First-principles data

At the DFT-HSE06 level, BaScSnF in P4/nmm shows a theoretical band gap of 0.89 eV.